{"formula": "AlB2-type MnB2", "xc": "r2SCAN, for the best-conducting or the mean polarisation", "remark": "above a zero of ε1 at 0.37 eV that is too damped to count", "first plasmon energy Ep (best-conducting or mean polarisation) [eV]": 23.99}
{"formula": "Ir3Fe5", "sg": "P4/mmm, #123", "xc": "r2SCAN meta-GGA", "formation enthalpy [eV/atom]": -0.16}
{"formula": "Zn2CdCaSe4", "sg": "I-4, #82", "xc": "r2SCAN+rVV10", "formation enthalpy [eV/atom]": -1.06}
{"formula": "Ti3NbO8", "sg": "P2/m", "xc": "r2SCAN+rVV10", "V/N [Å3/atom]": 10.7}
{"formula": "Ca2HgZnS4", "sg": "I-42m", "xc": "HSE06 hybrid DFT", "V/N [Å3/atom]": 26.7}
{"formula": "AgBC4N4", "sg": "P-43m, #215", "xc": "DD-r2SCANH with spin-orbit coupling", "calculated band gap [eV]": 8.38}
{"formula": "β-NaFeO2-type GaLiS2", "xc": "r2SCAN meta-GGA", "total magnetic moment per atom [μB per atom]": 0.00}
{"formula": "La4CaSi3O13", "sg": "P63, #173", "xc": "r2SCAN with the gap of HSE06, with independent particles", "extinction coefficient κ of the film at a wavelength of 193 nm": 0.01, "n_film(193 nm)": 2.22}
{"formula": "GaInAg2Te2Se2", "sg": "C2, #5", "xc": "r2SCAN+rVV10", "volumetric mass density [g/cc]": 5.86, "energy relative to competing phases [meV/atom]": 24, "cohesive energy per atom [eV/atom]": 3.20}
{"formula": "ZnAuMg", "sg": "Cmcm, #63", "xc": "r2SCAN, from the Fermi surface", "⟨ħω_p⟩ [eV]": 7.01}
{"formula": "V2Ca2O7", "sg": "P-1, #2", "xc": "r2SCAN meta-GGA", "shear modulus μ [GPa]": 31, "elastic modulus [GPa]": 80}
{"formula": "ZnIn2SeS3", "sg": "P2/m", "xc": "r2SCAN+rVV10", "formation enthalpy [eV/atom]": -0.80}
{"formula": "MoYO3", "sg": "Pnma, #62", "xc": "Boltzmann equation in the hybrid HSE06", "remark": "without scattering by spins", "HSE06 anisotropy ratio (max/min) of the lattice thermal conductivity at 300 K": 1.5, "smallest principal value of the lattice thermal conductivity tensor at 300 K (HSE06) [W/(m K)]": 2.08, "orientationally averaged κph at T = 300 K from the BTE with HSE06 force constants [W/(m K)]": 2.46}
{"formula": "In5As3S3", "sg": "Pmm2", "xc": "r2SCAN+rVV10", "max. principal κL (300 K, BTE, r2SCAN) [W/(m K)]": 6.33, "increase in lattice thermal conductivity on isotopic purification at 300 K (dispersion-corrected r2SCAN) [%]": 0.27}
{"formula": "PbSb2Te4", "sg": "R-3m, #166", "case": "temperature: 300", "xc": "r2SCAN+rVV10", "max. principal κL (300 K, BTE, r2SCAN) [W/(m K)]": 1.31, "lattice contribution to the thermal conductivity at 300 K (directional average, single isotope per element, r2SCAN + BTE) [W/(m K)]": 1.06, "four-phonon scattering rate of heat-carrying phonons normalized to their total rate at 300 K (Boltzmann equation, r2SCAN functional) [%]": 11.0, "thermal-conductivity-weighted median phonon mean free path at 300 K from r2SCAN BTE calculations [nm]": 8.9, "aa component of the lattice thermal conductivity tensor at 300 K (BTE with r2SCAN force constants) [W/(m K)]": 1.31, "r2SCAN lattice thermal conductivity κL in the b direction at 300 K from the phonon Boltzmann equation [W/(m K)]": 1.31}
{"formula": "Zr3Tc2Zn", "sg": "P4/mmm", "xc": "r2SCAN meta-GGA", "formation enthalpy [eV/atom]": -0.42}
{"formula": "(010) AsPO5 surface", "sg": "P212121, #19", "xc": "r2SCAN+rVV10", "ionization potential (IP) [eV]": 9.46}
{"formula": "Ba4SrBi3O12", "sg": "Im-3m", "case": "(100) surface", "xc": "r2SCAN meta-GGA", "remark": "perhaps lowered by a distortion", "surface energy [J m⁻²]": 0.81}
{"formula": "HfCa2O4", "sg": "Pbam, #55", "xc": "Boltzmann equation in the hybrid HSE06", "coherence (tunnelling) conductivity normalised to total κL at 300 K (HSE06 + BTE) [%]": 4.60, "κL anisotropy (max/min) at 300 K from the HSE06 phonon BTE": 2.40, "lattice thermal conductivity along the least conductive direction at 300 K (BTE, HSE06) [W/(m K)]": 5.82, "average fractional linewidth Γ/ω at T = 300 K from the HSE06 phonon BTE [%]": 2.01, "directionally averaged HSE06 κL at 300 K [W/(m K)]": 8.67}
{"formula": "Mg3SeS2", "sg": "Cc, #9", "xc": "Boltzmann equation in the hybrid HSE06", "κL anisotropy (max/min) at 300 K from the HSE06 phonon BTE": 1.22, "lattice thermal conductivity along the least conductive direction at 300 K (BTE, HSE06) [W/(m K)]": 11.68, "mean phonon Γ/ω (HSE06, 300 K) [%]": 0.7, "orientationally averaged κph at T = 300 K from the BTE with HSE06 force constants [W/(m K)]": 12.98}
{"formula": "CoLu2Ge2", "sg": "C2/m, #12", "xc": "PBEsol, at 300 K with vibrations", "atomic volume at 300 K with phonon contributions (PBEsol) [Å3/atom]": 18.11}
{"formula": "Au3Pd5", "sg": "C222, #21", "xc": "r2SCAN meta-GGA", "V/N [Å3/atom]": 15.9}
{"formula": "antiperovskite InCo3N", "xc": "r2SCAN meta-GGA", "largest atom-resolved magnetic moment [μB]": 1.09, "magnetization [T]": 0.69, "modulus of the electron spin polarization P(EF) [%]": 51, "E(lowest non-FM order) − E(FM) [meV per magnetic atom]": 82}
{"formula": "SrCaLaBiO6", "sg": "Pc", "xc": "HSE06 hybrid DFT", "V/N [Å3/atom]": 14.8}